HSE06 predicts that N at an interstitial site (Nᵢ) in 4H-SiC (4H polytype, charge 0, spin 1/2, about Cs symmetry, nucleus: Si with 4 C at 1.87 to 1.89 Å, 3.09 Å from the atom with the most spin) has a N↑ − N↓ in the atom's Voronoi cell of 0.001 electrons and an atomic s spin population ρs (PAW sphere) of 0.001 electrons.
HSE06 predicts that the Al–vacancy complex (AlSi–VO) in α-quartz SiO₂ (charge 0, spin 1/2, about C1 symmetry, nucleus: Si with 3 O at 1.60 to 1.61 Å, with the most spin) (remark: this charge is never the stable one) has a N↑ − N↓ in the atom's Voronoi cell of 0.557 electrons, an atomic s spin population ρs (PAW sphere) of 0.079 electrons, a site-projected net spin of p character (PAW sphere) of 0.124 electrons and a d-projected spin magnetization within the atom's PAW sphere of 0.026 electrons.
HSE06 gives the Zn–C complex (Zn_Si–Cᵢ) in c-Si (charge -1, spin 1/2, about C2v symmetry, nucleus: Si with 1 Zn at 2.29 Å and 3 Si at 2.32 to 2.33 Å, 3.5 Å from the atom with the most spin, mean of 2 alike) (remark: a lower, rearranged state exists) a N↑ − N↓ in the atom's Voronoi cell of 0.035 electrons, an atomic s spin population ρs (PAW sphere) of 0.006 electrons and a site-projected net spin of p character (PAW sphere) of 0.013 electrons.
PBEsol on HSE06 geometries predicts that the O–vacancy complex (ON–VN) in orthorhombic Si₂N₂O (#36) (charge +1, spin 1/2, about C1 symmetry, nucleus: Si with 1 O at 1.63 Å and 1 N at 1.74 Å, 2.56 Å from the atom with the most spin) (remark: this charge is never the stable one) has a N↑ − N↓ in the atom's Voronoi cell of 0.224 electrons.